Simulation summary

Task: estimate the PET-OMat-S (machine-learned potential) result for Hf$_{5}$MoFe$_{4}$ in P4/mmm (remark: without LO-TO splitting).
Answer: ω$_{max}$(Γ) 239 1/cm

Q: What does PET-OMat-S (machine-learned potential) give for Ti$_{2}$Pt$_{3}$Cu$_{3}$ in R32 (remark: without LO-TO splitting)?
A: The ω$_{max}$(Γ) is 290 1/cm.